hydroxylated (101) face of α-cristobalite (SiO2) bearing 4.9 Q³ silanols per nm², etch step (*O)3Si(OCH3) + HF(g) + H2O(g) → (*O)3SiF + CH3OH(g) + H2O(g) (HF replacing OCH3, with H2O as the proton's relay), 1.63 nm² slab model / transition-state theory on RPBE//r2SCAN+rVV10 (remark: r2SCAN+rVV10 missed its lab check on barriers) / log base 10 of the per-second reaction rate constant of the adsorbed species at 25 °C -16.3 / log base 10 of the per-second reaction rate constant of the adsorbed species at 250 °C -4.7 / log base 10 of the per-second reaction rate constant of the adsorbed species at 600 °C 1.4
splitting of an adsorbed C2H6 molecule into 2 CH3 adspecies on Al/Sc-terminated Al3Sc(111) / rev-vdW-DF2 (remark: this method missed its lab check) / reaction barrier measured from the adsorbed reactant 2.62 eV / Ea,app (from the gas-phase reactant) 2.32 eV
amorphous mixed oxide of indium, gallium and zinc in the atomic proportions 4:1:1, In atom (bonded to 6 O; 3.83 Å from the defect) at an O vacancy (charge 0; the missing O was bonded to 3 In and 1 Zn; nearest metals In at 1.9 Å, In at 2.0 Å, In at 2.4 Å, Zn at 2.7 Å and Ga at 3.6 Å) / HSE06 on r2SCAN geometries (remark: such values missed their lab check, which had only other elements; a learned potential made the glass; it may ionize in a larger cell) / ¹¹⁵In NMR quadrupolar coupling parameter C_Q 192 MHz
clean bixbyite Sc2O3(111), reaction Sc* + 3 HCOOH(g) → Sc vacancy holding 3 H + Sc(HCOO)3(g) at a top Sc atom (originally bonded to 5 O), A = 1.67 nm² per surface cell / HSE06-D3(BJ)//r2SCAN+rVV10 (remark: r2SCAN+rVV10 missed its lab check on which materials etch; the last uptake includes an O atom's return to its site) / total reaction energy per atom removed -0.30 eV
monoclinic HfO2 in P2_1/c, #14, N_i, total magnetic moment 0 μB for q = +1 and 1 μB for q = 0, metastable configuration at q = +1 / HSE06 (remark: a lower electronic state was found; one vibration describes it poorly; the host also self-traps holes; such barriers missed their lab check, and real ones can be far lower) / classical h⁺ capture barrier (CCD curve crossing, q_initial = 0) 0.04 eV
amorphous Si3N4 with 4.3 NH2 and 4.3 NH per nm², reaction [C5H7O2]* + Mo(MeCp)(CO)2(NO) → [C5H7O2]Mo(MeCp)(CO)(NO)* + CO (Mo(MeCp)(CO)2(NO) = dicarbonyl(methylcyclopentadienyl)(nitrosyl)molybdenum) at a full inhibitor layer of acetylacetone (enol) (bound by Hacac + NH2* → C5H7O2* + NH3; 3.4 per nm²), 1.16 nm² cell, gas at 10 Pa / transition-state theory on r2SCAN+rVV10 (remark: not checked against measurements; from a constrained structure, not a true saddle; its edge-sharing tetrahedra may be unusually reactive; one patch of a glass that a learned potential made; the slab has a lower form; with estimated vibrations) / Arrhenius activation energy of the reaction from the adsorbed state at 250 °C 1.66 eV / log10 A (s⁻¹), reaction from the adsorbed state, 250 °C 12.4 / log10 of the rate constant from the adsorbed state in s⁻¹ at 250 °C -3.7 / log10 of the rate constant of the reverse reaction in s⁻¹ at 250 °C 7.4 / log10 of the reaction probability per surface collision at 250 °C -16.4
bare W(110) surface, C atom (in C8H13Pt; bonded to H and 2 C, and to 2 W of the surface; one of 2 alike) of reacted Pt(MeCp)Me3 (split into C8H13Pt (on W) and CH3 (on W)), 0.88 nm⁻² coverage / PBEsol ΔSCF on r2SCAN+rVV10 geometries (remark: its lab check passed, but had no case like this; other products may be lower) / C 1s core-electron binding energy (CEBE) from EF on a scale anchored to one measured line 284.47 eV
amorphous mixed oxide of indium, gallium and zinc in the atomic proportions 1:2:1, Ga atom (bonded to 4 O at 1.81 to 1.93 Å), pristine structure from quench run 1 / LAK on r2SCAN geometries (remark: such values missed their lab check; a learned potential made the glass) / ⁷¹Ga QCC (C_Q) 16.7 MHz
bare Mo(110) surface, reaction Me* → CH2* + H* (ligand's decomposition on a metal; following CH4 → Me* + H), lateral cell area of 1.12 nm² / r2SCAN+rVV10 / Bader charge of reacting C (TS) -0.69 e / Bader charge of reacting H (TS) -0.21 e
Si0.5Ge0.5(100)-(2×1) with one Cl per dimer atom, etch step (*Ge)(*Si)SiCl2 + HCl(g) → (*Ge)SiCl3 + *SiH (HCl breaking the Si-Si back bond; once the site has reacted with 1 Cl2), A = 1.22 nm² per surface cell / r2SCAN+rVV10 (remark: includes the strain of a crowded layer; one random arrangement of the alloy) / d(Si–Cl) of the new bond in the product 2.03 Å / d(Si–H) of the new bond in the product 1.48 Å
a-Ga-Zn-O (cation ratio Ga:Zn = 1:1), O atom (bonded to 2 Ga; to 2 Ga and 1 Zn without the defect; 3.57 Å from the defect) at interstitial H (charge -1; as a hydroxyl; nearest metals Ga at 2.3 Å, Zn at 2.5 Å, Zn at 2.8 Å, Zn at 2.9 Å and Zn at 3.0 Å) / r2SCAN (remark: not checked against measurements; a learned potential made the glass; metals trap two of the electrons, and in HSE06 such forms are almost never as stable as charge +1; includes a lasting rearrangement of the glass; without the cell's charged background, about 0.2 eV higher per unit of positive charge; with the core hole its sign may differ) / O 1s binding energy shift without final-state effects, relative to the O average in the defect-free film -0.39 eV / defect-induced initial-state shift in the O 1s binding energy of the same atom -0.30 eV
the gas-phase reaction La(OiPr)3 + NH3 → La(NH2)(OiPr)2 + iPrOH / ωB97M(2)//PBE0-D3(BJ) (remark: not checked against measurements) / ΔH(298 K) of reaction 90.6 kJ/mol
gaseous Te(OH)(OEt), name: ethoxo(hydroxo)tellurium / r2SCAN-D4//ωB97X-D3(BJ) (remark: not checked against measurements) / IE_v 8.16 eV / first adiabatic ionization energy 7.83 eV / EA_adiab 1.26 eV / vertical detachment energy (VDE) of the anion 2.51 eV
a-Al2O3/a-InGaZn4O7 interface with a nearby oxygen vacancy, 6.7 Å into the amorphous InGaZn4O7 from interface 2, total charge 0, reaction: the O vacancy + H2 → 2 H on its cations / HISS (remark: one path at one site in one model; not checked against measurements) / EIS relative to neutral site + H2(g) 0.70 eV / transition-state energy relative to the isolated neutral site and gas-phase H2 1.61 eV
slab model of the tetragonal ZrO2 (100) surface (P42/nmc, free-standing, 8 cation layers), Miller indices refer to a 3.6 × 3.6 × 5.2 Å cell, 3 O per 37 Å² cell on each surface replaced by 2 F each / r2SCAN+rVV10 (remark: not checked against measurements; it may have no barrier to the lower form; only metastable) / cation layer 1–2 spacing (numbering from the higher-E_vac side) 1.987 Å / cation layer 2–3 spacing (numbering from the higher-E_vac side) 1.750 Å / cation layer 3–4 spacing (numbering from the higher-E_vac side) 1.843 Å / cation layer 4–5 spacing (numbering from the higher-E_vac side) 1.786 Å / cation layer 5–6 spacing (numbering from the higher-E_vac side) 1.777 Å / cation layer 6–7 spacing (numbering from the higher-E_vac side) 1.958 Å
tantalum nitride TaN in P-62m, #189, one Cl atom captured by the N monovacancy, Cl adjacent to 5 Ta and 4 N / r2SCAN / QTAIM atomic charge q(Cl) -0.99 e / V_Bader(Cl) 14.1 Å^3
adsorbate-free Si(100) with buckled Si-Si dimers in a p(2×2) arrangement, Br atom (in Br3Ti; bonded to Ti, and to Si of the surface; one of 2 alike) of reacted TiBr4 (split into Br3Ti (on Si) and Br (on Si)), 0.85 nm⁻² coverage / HSE06 ΔSCF on r2SCAN+rVV10 geometries (remark: its lab check passed, but had no case like this; other products may be lower) / EB(Br 3d5/2) (adsorbate-free surface E_vac = 0, calibrated to one experimental line) 74.95 eV
β-Ga2O3 in C2/m, #12, Br_O, Wyckoff letter i, multiplicity 4, bonded to 3 Ga, mean bond length 1.91 Å / DD-RSH-CAM (remark: a further charge may be stable; this method missed its lab check) / q_min (lowest stable charge state) 0.00 e
InGaZnO4 with an amorphous structure, O atom (bonded to 3 In and 1 Ga; 2.75 Å from the defect) at an O vacancy (charge +2; the missing O was bonded to 2 In and 1 Ga; nearest metals In at 2.3 Å, In at 2.5 Å, Ga at 3.0 Å, In at 3.2 Å and Ga at 3.4 Å) / r2SCAN (remark: such values missed their lab check; a learned potential made the glass) / nuclear quadrupole coupling constant C_Q of ¹⁷O -2.31 MHz / asymmetry parameter η of the electric field gradient tensor 0.72
C-type Y2O3, Al_Y, charge 0, on the Y site with 6 O at 2.25 to 2.33 Å, atom: O with 3 Y at 2.15 to 2.18 Å, 2.8 Å from the defect / PBEsol ΔSCF on r2SCAN geometries (remark: such values missed their lab check) / O 1s core-level shift (CLS) referenced to the ideal bulk crystal -0.48 eV
the Σ5 (430)/(100)[001] asymmetric tilt grain boundary in fcc Cu / PBEsol + Landauer transport (remark: the same calculation in r2SCAN missed its lab check) / AR 0.213 fΩ m² / 1 − T̄ for electrons incident from the (430) grain (T̄ = mean transmission probability) 21.6 % / 1 − T̄ for electrons incident from the (100) grain (T̄ = mean transmission probability) 17.4 % / ballistic Landauer conductance per unit area 0.9167 ×10¹⁵ S/m²
sapphire (Al2O3), Si_Al–v_Al complex, charge 0, spin 1, about C1 symmetry, nucleus: O with 3 Al at 1.77 to 1.85 Å, 3.11 Å from the atom with the most spin / PBEsol on HSE06 geometries / ¹⁷O hyperfine coupling (Axx + Ayy + Azz)/3 -8.73 MHz / oxygen-17 anisotropic hyperfine constant b, defined by A∥ = a + 2b -13.2 MHz / net spin within the atom's Voronoi cell 0.174 electrons
an isolated pair of neutral Si and Y atoms, lowest electronic state found, spin-unrestricted / scalar-relativistic r2SCAN / N↑ − N↓ at 0.2 Å separation 1 / N↑ − N↓ at 0.25 Å separation 1 / N↑ − N↓ at 0.3 Å separation 1 / N↑ − N↓ at 0.35 Å separation 1 / N↑ − N↓ at 0.4 Å separation 1 / N↑ − N↓ at 0.45 Å separation 1
unimolecular gas-phase decomposition of Sc(NCO)3 to Sc(NCO)2 + NCO / r2SCAN-D4//ωB97X-D3(BJ) (remark: not checked against measurements) / ΔE_diss(0 K) 5.20 eV
amorphous Al2O3 on monolayer MoS2, O atom (bonded to 2 Al at 1.70 to 1.73 Å with an angle of 130°; 1.9 Å into the amorphous Al2O3 from the interface) in a stack / r2SCAN ΔSCF on HSE06+D3(BJ) geometries (remark: atoms' shifts narrowly missed their lab check; one small model of the interface) / O 1s binding energy shift relative to the average inside the amorphous Al2O3 -1.17 eV
3C-SiC in F-43m, vacancy of Si next to interstitial H, 3C polytype, charge -1, spin 1, about C3v symmetry, nucleus: Si with 4 C at 1.83 to 1.91 Å, 1.83 Å from the atom with the most spin, mean of 3 alike / r2SCAN on HSE06 geometries / net spin within the atom's Voronoi cell 0.000 electrons
amorphous carbon hydrogenated to 36 at.% H (model composition C96H54), one H2O molecule / transition-state theory on r2SCAN+rVV10 (remark: not checked against measurements; the glass is a bond-switching model; may hold only below about 10^3 Pa; for the intact gas, which may also react with the glass; uncertain by an order of magnitude or more; a real film may be far more permeable) / log10 P (P in mol m⁻¹ s⁻¹ Pa⁻¹, dilute gas, 25 °C, median of 5 cells) -32.3
macedonite (PbTiO3), Hf_Ti / DD-RSH-CAM / sole stable charge state 0.00 e
a-Ta2O5 (4.7 OH/nm²), reaction C2H3O2* + H2O → AcOH + OH* at a full inhibitor layer of acetic acid (bound by AcOH + OH* → C2H3O2* + H2O; 3.9 per nm²), slab cell with a surface area of 1.27 nm² / optB88-vdW//r2SCAN+rVV10 (remark: r2SCAN+rVV10 missed its lab check on layers' densities and losses; includes a rearrangement of the surface; one patch of a glass that a learned potential made; the reference surface relaxed to a lower form; the slab has a lower form) / energy barrier with respect to the adsorbed state 0.18 eV
substitutional Yb_Hf defect at the (010) 180° domain wall of Pca2_1 Hf0.5Zr0.5O2, wall: locally Pbca with tetragonal pattern reversed and polar layers in register, cation order: alternating planes along c, charge: -1, defect position: (0, 0, 0) in nonpolar parent cell, wall area per defect: 53 Å² / LDA on r2SCAN+rVV10 geometries (remark: not checked against measurements; uncorrected for its images' field, which can attract the wall) / binding energy of the defect to the domain wall, positive for attraction 0.032 eV / absolute difference in defect energy between the two domains 0.001 eV
zinc-blende InP in F-43m, interstitial P, charge 0, spin 1/2, about Cs symmetry, nucleus: P with 1 P at 2.13 Å and 3 In at 2.45 to 2.94 Å, part of the defect and with the most spin / r2SCAN on HSE06 geometries / net spin within the atom's Voronoi cell 0.548 electrons
theta-CuGa2 / LAK (remark: not checked against measurements) / ballistic-limit conductance per cross-sectional area, current crossing the (001) plane 0.564 ×10¹⁵ S/m² / ballistic-limit conductance per cross-sectional area, current crossing the (100) plane 0.757 ×10¹⁵ S/m² / ballistic-limit conductance per cross-sectional area, current crossing the (110) plane 0.787 ×10¹⁵ S/m² / ballistic-limit conductance per cross-sectional area, current crossing the (101) plane 0.724 ×10¹⁵ S/m² / ballistic-limit conductance per cross-sectional area, current crossing the (111) plane 0.775 ×10¹⁵ S/m² / ⟨G/A⟩ in the ballistic limit, averaged over all plane normals 0.715 ×10¹⁵ S/m²